First-principles data

crystal	space group	case	functional	result
TiRuIrAl	F-43m	at 600 K	r²SCAN	50% thermal conductivity accumulation frequency 94 cm⁻¹; 90% thermal conductivity accumulation frequency 261 cm⁻¹
tetragonal scandium tungsten oxide (Sc2WO6)	#136	at T = 600 K	r²SCAN	median MFP of heat-carrying phonons 21 nm; median group velocity vg of the heat carriers 3.4 km/s; median relaxation time of heat-carrying phonons 4.6 ps